Calculated properties

| Compound | Symmetry | Case | Functional | Remark | Result |
|---|---|---|---|---|---|
| alpha-quartz silica | - | N interstitial, charge -2, spin 1/2, about C1 symmetry, nucleus: O with 2 Si at 1.58 to 1.74 Å, 2.57 Å from the atom with the most spin | PBEsol on HSE06 geometries | this charge is never the stable one | isotropic hyperfine interaction with the oxygen-17 nucleus 2.13 MHz; ¹⁷O axial hyperfine parameter b with A∥ = a + 2b -1.61 MHz; ¹⁷O nuclear quadrupole coupling e²Qq/h -4.61 MHz; Voronoi atomic spin population ρ 0.006 electrons |
| HfO2 | Pca21 | vacancy of O next to a vacancy of O, charge +1, spin 1/2, on the O site with 3 Hf at a mean 2.10 Å and the O site with 4 Hf at a mean 2.18 Å, about C1 symmetry, nucleus: O with 3 Hf at 2.05 to 2.16 Å, 2.11 Å from the atom with the most spin | r2SCAN on HSE06 geometries | the electron may be partly the host's own; in a test radical the isotropic part was over 25% off the all-electron value | isotropic hyperfine interaction with the oxygen-17 nucleus -12.7 MHz; ¹⁷O axial hyperfine parameter b with A∥ = a + 2b -3.34 MHz |
| alpha-alumina | - | As on the Al site, charge -3, spin 1/2, about C1 symmetry, nucleus: O with 4 Al at 1.82 to 2.02 Å, 2.82 Å from the atom with the most spin | hybrid DFT (HSE06) | this charge is never the stable one | isotropic hyperfine interaction with the oxygen-17 nucleus -29.9 MHz; ¹⁷O axial hyperfine parameter b with A∥ = a + 2b -5.08 MHz; ¹⁷O nuclear quadrupole coupling e²Qq/h 2.97 MHz; EFG asymmetry parameter η 0.56; Voronoi atomic spin population ρ 0.037 electrons; s-projected spin magnetization within the atom's PAW sphere 0.003 electrons |
| InGaZnO4 (IGZO) | P2/m, no. 10 | defect pair of the Ga vacancy and W on the In site, Ga and Zn ordered in rows, charge +1, spin 1/2, on the In site with 6 O at a mean 2.19 Å, about C1 symmetry, nucleus: O with 2 Ga at 1.88 to 1.91 Å and 1 Zn at 2.00 Å, 2.59 Å from the atom with the most spin | PBEsol on HSE06 geometries | not fully relaxed | isotropic hyperfine interaction with the oxygen-17 nucleus -2.32 MHz; ¹⁷O axial hyperfine parameter b with A∥ = a + 2b -8.68 MHz; ¹⁷O nuclear quadrupole coupling e²Qq/h 4.49 MHz; Voronoi atomic spin population ρ 0.051 electrons |